When Ta2VRh3Ni6 [C2/m, #12] is calculated with GGA-PBEsol, the net moment is 0.0 μB per atom. When an isolated sheet of V2Pt3Se5Te5 [Cm, #8] (1 layer) is calculated with r2SCAN+rVV10, the net moment is 0.1 μB per atom. We ran r²SCAN on a (001) slab of RhCo [P2/m, #10] (12.6 Å film) and found that its net moment is 1.4 μB per atom. When a (100) slab of MnCoZn2 [I4/mmm, #139] (5.5 Å film) is calculated with SOGGA, the net moment is 1.2 μB per atom. When NdCrO4 [I41/amd, #141] is calculated with PBEsol+U, the net moment is 0.7 μB per atom. We ran rVV10 on an isolated sheet of MnNiSTe [R3m, #160] (3 layers) and found that its net moment is 0.9 μB per atom. We ran HSE on NiC2N2S2 [C2/m, #12] and found that its net moment is 0.3 μB per atom. We ran r²SCAN on BaMn2Ge2 [I4/mmm, #139] and found that its net moment is 1.2 μB per atom. When a (100) slab of Fe3Ir [Pmmn, #59] (6.0 Å film) is calculated with HSE, the net moment is 2.5 μB per atom. When a (100) slab of Sr2GdO4 [Pbam, #55] (6.1 Å film) is calculated with HSE, the net moment is 0.9 μB per atom. We ran GAM on Ti3Co3NiPtAl2 [Cm, #8] and found that its net moment is 0.2 μB per atom. We ran r²SCAN on a (10-10) slab of MnSn [P6/mmm, #191] (12.3 Å film) and found that its net moment is 1.6 μB per atom. We ran GGA-PBEsol on Sr2VInAl2S8 [P-42m] and found that its net moment is 0.1 μB per atom. We ran BEEF-vdW on PuTe2 [P4/nmm] and found that its net moment is 1.7 μB per atom. We ran GGA-PBEsol on a (110) slab of Ti3Co2Al [P4/mmm, #123] (6.0 Å film) and found that its net moment is 0.0 μB per atom. When the (010) surface of Na3SbCo2O6 [C2/m] (4.5 Å film) is calculated with r²SCAN, the net moment is 0.5 μB per atom.